Simulation summary

Task: estimate the MS0 result for Mo6SnSi (P4/mmm).
Answer: formation energy from the elements 0.13 eV/atom

Task: estimate the DFT-PBEsol result for CuZnGaSe3 (Cm) (Cm ordered phase, 57% dissimilar pairs).
Answer: formation energy from the elements -0.49 eV/atom

Q: What does DFT-PBEsol give for Sc4Al3Ge (Pmm2)?
A: The formation energy from the elements is -0.51 eV/atom.

Task: estimate the MACE-MPA-0 (machine-learned potential) result for Ba8LaYSe10 (P4).
Answer: formation energy from the elements -1.98 eV/atom

Q: What does rev-vdW-DF2 give for SbScSeTe2 (R3m)?
A: The formation energy from the elements is -0.78 eV/atom.

Q: What does DFT-r2SCAN give for Mg2SiTe4 (I-42m)?
A: The formation energy from the elements is -0.61 eV/atom.

Q: What does DFT-r2SCAN give for Mn2HgS2Te (I-4m2) (remark: not the ground state)?
A: The formation energy from the elements is -0.59 eV/atom.

Task: estimate the OFR2 result for Cr3W6Ta2 (C2/m) (remark: doubtful: it includes the strain energy of another functional's geometry).
Answer: formation energy from the elements 0.08 eV/atom